{"formula": "(100)-oriented ordered SrHf0.5Ti0.5O3 surface", "sg": "I4/m", "case": "11.2-Å-thick slab", "xc": "PBEsol", "conduction band minimum below the vacuum level [eV]": 3.24}
{"formula": "(11-20)-oriented K4BePAs surface", "sg": "R3m", "case": "5.7-Å-thick slab", "xc": "HSE06", "conduction band minimum below the vacuum level [eV]": 1.28}
{"formula": "BaSrBiCl", "sg": "P4/mmm", "case": "(110) surface, 13.2 Å film", "xc": "PBE", "conduction band minimum below the vacuum level [eV]": 2.95}
{"formula": "Mg4CdSe5", "sg": "R3m", "case": "(11-20) surface, 4.3 Å film", "xc": "AM05", "conduction band minimum below the vacuum level [eV]": 3.13}
{"formula": "gallium mononitride (GaN)", "case": "(10-10)-oriented slab, around 14 angstroms thick, outermost gallium swapped out for boron", "xc": "r²SCAN", "conduction band minimum below the vacuum level [eV]": 3.83}
{"formula": "(010)-oriented ordered Li2Ge0.5Si0.5S3 surface", "sg": "Cm", "case": "5.9-Å-thick slab", "xc": "PBE+D3", "conduction band minimum below the vacuum level [eV]": 3.43}
{"formula": "Sn", "sg": "P63/mmc", "case": "(0001) surface, 7.5 Å film, hydrogen-capped", "xc": "r²SCAN", "conduction band minimum below the vacuum level [eV]": 4.27}
{"formula": "(001)-oriented pyrite platinum diphosphide surface", "case": "11.4-Å-thick slab", "xc": "SCAN", "conduction band minimum below the vacuum level [eV]": 5.24}
{"formula": "Ga4AlP5", "case": "(100) film, about 9 Å thick ({310} on the underlying cubic axes)", "xc": "PBE0@PBE", "conduction band minimum below the vacuum level [eV]": 2.82}
{"formula": "(100)-oriented PbSnSe2 surface", "sg": "P4/nmm", "case": "4.3-Å-thick slab", "xc": "r²SCAN", "conduction band minimum below the vacuum level [eV]": 3.39}
{"formula": "LaYGeI2", "sg": "R3m", "case": "two-dimensional structure, 1 layer thick", "xc": "LDA", "remark": "doubtful", "conduction band minimum below the vacuum level [eV]": 4.90}
{"formula": "(110)-oriented ordered Mg0.75Zn0.25O surface", "sg": "P4/mmm", "case": "10.7-Å-thick slab", "xc": "HSE06", "conduction band minimum below the vacuum level [eV]": 2.05}